[PW91] AgLi₃Cl₄ (Pm3̄m, #221): mixing energy relative to LiCl and AgCl in the Fm3̄m structure = 30.16 meV/atom
[MACE-MPA-0+D3(BJ) (machine-learned potential)] AgLiCl₂ (P4/mmm, #123): mixing energy relative to LiCl and AgCl in the Fm3̄m structure = 43.48 meV/atom